DFT results

When the reaction [C4H11O3Si]* + Ru(tmm)(CO)3 → [C4H11O3Si]Ru(tmm)(CO)2* + CO (Ru(tmm)(CO)3 = tricarbonyl(trimethylenemethane)ruthenium) at a full inhibitor layer of butyltrihydroxysilane (bound by Si(nBu)(OH)3 → SiC4H11O3* + H*; 2.8 per nm²), less one molecule per cell, on methylated a-SiO₂ (SiOCH model) with 2.8 Si-CH₃ and 1.4 OH per nm² (1.45 nm² surface unit cell, gas-phase pressure of 10 Pa) is calculated with transition-state theory on HSE06-D3(BJ)//r2SCAN+rVV10 (remark: not checked against measurements; one patch of a glass that a learned potential made; the slab may have a lower form; with estimated vibrations), the log10 k in s⁻¹ for the product desorption step at 250 °C is 12.9.
When the reaction [C2F3O2]* + Mo(CO)6 → [C2F3O2]Mo(CO)5* + CO at a full inhibitor layer of CF3COOH (bound by CF3COOH + NH2* → C2O2F3* + NH3; 3.4 per nm²), less one molecule per cell, on amorphous Si3N4 with 4.3 NH2 and 4.3 NH per nm² (1.16 nm² cell, gas at 10 Pa) is calculated with transition-state theory on r2SCAN+rVV10 (remark: not checked against measurements; its edge-sharing tetrahedra may be unusually reactive; one patch of a glass that a learned potential made; the slab has a lower form; with estimated vibrations), the log10 k in s⁻¹ for the product desorption step at 250 °C is 13.0 and the log10 of the reaction probability at 250 °C is -12.0.